| Crystal | Symmetry | Theory | Remark | Effective mass of electrons [m_0] |
|---|---|---|---|---|
| lanthanum fluoride selenide (LaSeF) | P$\bar{6}$m2, no. 187 | GGA-PBEsol | - | 0.32 |
| Ca$_{3}$CdO$_{4}$ | Pmmm, no. 47 | LDA (VWN) | - | 0.34 |
| H$_{6}$LaNaRu | F$\bar{4}$3m, no. 216 | DFT-LDA | - | 0.69 |
| GaInLa$_{2}$O$_{6}$ | R$\bar{3}$, no. 148 | r²SCAN | - | 0.53 |
| ScInNb2O8 | P2 | r²SCAN | - | 1.94 |
| Al$_{2}$As$_{2}$GaInSb$_{2}$ | P2, no. 3 | MS2 | doubtful | 0.15 |
| Cd$_{2}$Mg$_{5}$Se$_{7}$ | R3m, no. 160 | AM05 | - | 0.16 |
| Na$_{5}$PS | P4/mmm, no. 123 | GGA-PBEsol | - | 0.13 |
| Ag$_{2}$KMg$_{2}$RbTe$_{4}$ | C222, no. 21 | r²SCAN | - | 0.19 |
| AgCs$_{2}$I$_{6}$La | P$\bar{3}$m1, no. 164 | GGA-PBEsol | - | 0.67 |
| BeCd$_{2}$SeTe$_{3}$Zn | Amm2, no. 38 | r²SCAN | - | 0.13 |
| C$_{7}$Hf$_{3}$Si$_{4}$ | R3m, no. 160 | r²SCAN | doubtful | 0.63 |
| CsRbLi2Hg2Se4 | Cmm2 | r2SCAN+D3(BJ)-ATM | - | 0.42 |
| BaPb5Sr2Ta4O18 | P-6 | GGA-PBEsol | - | 1.16 |
| Al$_{4}$AsSb$_{3}$ | Pmm2, no. 25 | TASK | - | 0.28 |
| CsCl3 | R-3m | GGA-PBEsol | - | 1.79 |